{"formula": "C15b AuBe₅", "xc": "BLYP", "density of states within about 0.2 eV of the Fermi level [states/eV per atom]": 0.145}
{"formula": "Sn₂LaKO₆", "sg": "P4/mmm, No. 123", "case": "under biaxial strain of +2% in the (110) plane, other dimensions fixed", "xc": "DFT-PBE", "mean electron effective mass [m_e]": 0.17}
{"formula": "MoW", "sg": "Cmmm, No. 65", "case": "under biaxial strain of -3% in the (100) plane", "xc": "DFT-PBE", "longest distance from Mo to its first shell of neighbours [Å]": 2.717, "strain normal to the (100) plane [%]": 2.388}
{"formula": "WReSe4", "sg": "P21/m", "xc": "rev-vdW-DF2", "density of states within about 0.4 eV of the Fermi level [states/eV per atom]": 0.351}
{"formula": "B2 FeCo", "sg": "Pm3̄m, No. 221", "case": "pressure: 10 GPa", "xc": "DFT-PBE", "lattice constant a [Å]": 2.799, "density [g/cm³]": 8.696, "mean distance to the nearest neighbour [Å]": 2.424, "shortest distance from Co to its first shell of neighbours [Å]": 2.424, "longest distance from Co to its first shell of neighbours [Å]": 2.424, "change in volume [%]": -4.456, "expt.": "FeCo (wairauite, Pm-3m) at ambient pressure: density 8.2 g/cm³; FeCo (simple cubic, Pm-3m) at ambient pressure: a = 2.85 Å"}
{"formula": "Sr2TiZrO6", "sg": "P4/mmm", "xc": "DFT-HSE06", "calculated smallest direct gap [eV]": 3.971}
{"formula": "Ni₁₃Lu₄C₄", "sg": "Cmmm, No. 65", "xc": "DFT-PBE", "largest spin moment on one atom [μB]": 0.000}
{"formula": "Ti₂YLaS₆", "sg": "Fm3̄m, No. 225", "xc": "SevenNet-0 (machine-learned potential)", "formation energy [eV/atom]": -1.45}
{"formula": "NiCoFe₂", "sg": "R3̄m, No. 166", "xc": "DFT (LDA)", "calculated band gap [eV]": 0.00}
{"formula": "Co7NiSi8", "sg": "R3", "case": "+1.5% biaxial strain in the (0001) plane, other dimensions held", "xc": "DFT-PBEsol", "mean distance to the nearest neighbour [Å]": 2.322, "shortest distance from Co to its first shell of neighbours [Å]": 2.311, "longest distance from Co to its first shell of neighbours [Å]": 2.767}
{"formula": "GeTi₂O₆", "sg": "C222, No. 21", "xc": "HSEsol", "calculated smallest direct gap [eV]": 5.279}
{"formula": "bismuth-II", "xc": "WC", "remark": "doubtful", "mean Fermi velocity [10⁵ m/s]": 11.68}
{"formula": "MgCdSSe", "sg": "Pmm2, No. 25", "xc": "DFT-HSE06", "calculated band gap [eV]": 2.64}
{"formula": "IrCu2NiAl4", "sg": "Pmm2", "xc": "DFT-PBEsol", "volume [Å³/atom]": 12.8}
{"formula": "YSeH", "sg": "P6̄m2, No. 187", "case": "-1.2% uniaxial strain parallel to [112̄0]", "xc": "DFT-PBEsol", "lowest optical phonon at the zone centre (negative if imaginary) [cm⁻¹]": 191.8}
{"formula": "In₃AsSb₂", "sg": "I4̄m2, No. 119", "xc": "DFT-PBE", "lowest optical phonon at the zone centre (negative if imaginary) [cm⁻¹]": 37.60}
{"formula": "8H-silicon carbide", "sg": "P6₃mc, No. 186", "case": "under biaxial strain of +3% in the (101̄0) plane", "xc": "HSE06@PBE", "calculated band gap [eV]": 2.31, "expt.": "unstrained SiC (8H, P63mc): band gap 2.86 eV (indirect, exciton gap)"}
{"formula": "SnZnLi₂S₄", "sg": "I4̄, No. 82", "xc": "MACE-MPA-0 (machine-learned potential)", "volume [Å³/atom]": 21.8}
{"formula": "IrPdGe", "sg": "P4/nmm, No. 129", "xc": "SevenNet-l3i5 (machine-learned potential)", "formation energy [eV/atom]": -0.27}
{"formula": "Ga₃InTe₂Se₂", "sg": "P3m1, No. 156", "case": "under biaxial strain of -3% in the (0001) plane", "xc": "PBE+D3(BJ)", "volume [Å³/atom]": 27.1}
{"formula": "Sn₂ZrHfS₈", "case": "isolated sheet, in the HfZrSn₂Se₈ lattice", "xc": "DFT-PBEsol", "calculated smallest direct gap [eV]": 0.391}
{"formula": "ScCr5Sn2C2", "sg": "I4/mmm", "xc": "DFT-PBE", "density [g/cm³]": 6.878, "mean distance to the nearest neighbour [Å]": 2.195, "lattice constant a [Å]": 5.693, "lattice constant c [Å]": 8.439, "mean distance from the Cr site to its 2 nearest neighbours [Å]": 2.011}
{"formula": "Sn₃GeSi₂N₈", "sg": "Pm, No. 6", "case": "under biaxial strain of -2.4% in the (001) plane", "xc": "DFT-PBEsol", "remark": "doubtful", "hole mass (harmonic mean over directions) [m_e]": 1.760}
{"formula": "CuTa", "sg": "R3̄m, No. 166", "case": "under biaxial strain of +2.25% in the (0001) plane", "xc": "DFT-PBE", "calculated band gap [eV]": 0.00}
{"formula": "Ti₂V₂Si₃Sn", "sg": "Pm, No. 6", "xc": "DFT-PBE", "mean distance from the Sn site to its 9 nearest neighbours [Å]": 2.749}
{"formula": "PbSi₅Ge₆", "sg": "P3m1, No. 156", "case": "-2% uniaxial strain parallel to [0001]", "xc": "SevenNet-l3i5 (machine-learned potential)", "volume [Å³/atom]": 23.4}
{"formula": "Al₁₀MoW", "sg": "P312, No. 149", "xc": "DFT (LDA)", "volume [Å³/atom]": 14.8}
{"formula": "1T-titanium diselenide", "sg": "P3̄m1, No. 164", "xc": "PBE+D3(BJ)", "remark": "without LO-TO splitting", "highest zone-center phonon frequency [cm-1]": 311}
{"formula": "TiHfPb₂O₆", "sg": "Pmm2, No. 25", "case": "under biaxial strain of +0.5% in the (100) plane", "xc": "SevenNet-0+D3(BJ) (machine-learned potential)", "energy relative to the unstrained cell [meV/atom]": 0.451, "mean in-plane stress, positive in tension [GPa]": 1.042}
{"formula": "Mo₂WS₆", "case": "isolated sheet, under an in-plane biaxial strain of +2.4%", "xc": "GFN1-xTB (tight binding)", "mean electron effective mass [m_e]": 0.46}
{"formula": "Si₃GeO₈", "sg": "C2, No. 5", "xc": "AM05", "hole mass (harmonic mean over directions) [m_e]": 2.463}
{"formula": "NbRu11", "sg": "R32", "xc": "GFN1-xTB (tight binding)", "remark": "without LO-TO splitting", "highest zone-center phonon frequency [cm-1]": 224}